DFT results

According to GGA-PBEsol, trigonal Cd4Hg2STe5 (space group P3m1, trigonal) (-2% biaxial strain in the (0001) plane) has a wavenumber of the lowest-lying optical phonon at the Brillouin zone centre (negative if imaginary) of 15.23 cm⁻¹.
According to GGA-PBEsol, Ca2ZnCd3Ga2Al2 (space group C2) (+0.75% shear strain between [001] and [010]) has a wavenumber of the lowest-lying optical phonon at the Brillouin zone centre (negative if imaginary) of 48.51 cm⁻¹.
According to GGA-PBEsol, BaPt2In2 (space group I4/mmm) (at 3 GPa) has a wavenumber of the lowest-lying optical phonon at the Brillouin zone centre (negative if imaginary) of 73.98 cm⁻¹.
According to MACE-MPA-0 (machine-learned potential), tetragonal V5Mo3 (space group P4/mmm, tetragonal) has a wavenumber of the lowest-lying optical phonon at the Brillouin zone centre (negative if imaginary) of 64.17 cm⁻¹.
According to GGA-PBEsol, tetragonal Sc3YAlN5 (space group I4mm, tetragonal) has a wavenumber of the lowest-lying optical phonon at the Brillouin zone centre (negative if imaginary) of -168.8 cm⁻¹.
According to r²SCAN, LaLuCu2O2Se2 (space group P4mm) (+2% biaxial strain in the (100) plane) has a wavenumber of the lowest-lying optical phonon at the Brillouin zone centre (negative if imaginary) of 36.73 cm⁻¹.
According to PET-MAD-S 1.6 (machine-learned potential), rhombohedral ordered Sn0.9Si0.1 (space group R3m, rhombohedral) (+3% biaxial strain in the (0001) plane, other dimensions held) has a wavenumber of the lowest-lying optical phonon at the Brillouin zone centre (negative if imaginary) of 27.36 cm⁻¹.
According to GGA-PBEsol, NaBeAs (space group P-6m2) (remark: doubtful) has a wavenumber of the lowest-lying optical phonon at the Brillouin zone centre (negative if imaginary) of 135.6 cm⁻¹, a one-third of the trace of the high-frequency dielectric tensor of 7.761 and a polarization-averaged long-wavelength refractive index of 2.786.
At the GGA-PBEsol level, tetragonal MgSc3Mn2 (space group P4/mmm, tetragonal) (on the lattice of MgSc3Ru2) shows a wavenumber of the lowest-lying optical phonon at the Brillouin zone centre (negative if imaginary) of 98.20 cm⁻¹.
At the r²SCAN level, wurtzite BeTe (space group P63mc) (at 1 GPa) shows a wavenumber of the lowest-lying optical phonon at the Brillouin zone centre (negative if imaginary) of 69.56 cm⁻¹, an isotropic average of the lattice thermal conductivity tensor at 300 K of 67.62 W/(m K), a κ_lat ⊥ c at 300 K of 68.41 W/(m K), a lattice thermal conductivity parallel to c (300 K) of 66.03 W/(m K) and an average lattice thermal conductivity of the isotopically pure crystal at 300 K of 137.4 W/(m K).
At the HSE level, tetragonal Rb2PdF5 (space group P4/mmm, tetragonal) shows a wavenumber of the lowest-lying optical phonon at the Brillouin zone centre (negative if imaginary) of 46.52 cm⁻¹.
According to PET-MAD-S 1.6+D3(BJ) (machine-learned potential), tetragonal BeGaAlTe4 (space group I-4, tetragonal) (+1.6% biaxial strain in the (001) plane) has a wavenumber of the lowest-lying optical phonon at the Brillouin zone centre (negative if imaginary) of 73.99 cm⁻¹.